Simulation summary

When Sn(100)/ZnO(11−20) is calculated with r²SCAN+rVV10 with HSE06 band edges, the electron barrier height is -0.05 eV.